First-principles data

When Sr₂CuO₂ClI (No. 107) is calculated with HSE06 hybrid DFT, the N(E) within ~0.4 eV of EF is 0.099 states/eV per atom.